DFT results

Crystal, Symmetry, Theory, Ni 3d partial density of states at the Fermi level per eV per Ni atom, Mn 3d partial density of states at the Fermi level per eV per Mn atom, S 3p partial density of states at the Fermi level per eV per S atom
MnNiS4, Imma, r2SCAN, 0.11, 0.025, 0.11